First-principles data

## hexagonal La<sub>2</sub>O<sub>3</sub> in P-3m1, aluminum incorporated on the lanthanum sublattice adjacent to aluminum incorporated on the lanthanum sublattice, charge +1, spin 1/2, about C1 symmetry, nucleus: La with 7 O at 2.35 to 2.88 Å, 2.75 Å from the atom with the most spin, mean of 2 alike
PBEsol on HSE06 geometries results
remark: the isotropic part lacks core polarization
A<sub>iso</sub>(¹³⁹La): -13.2 MHz
anisotropic HF constant b of ¹³⁹La (defined by A∥ = a + 2b): -0.51 MHz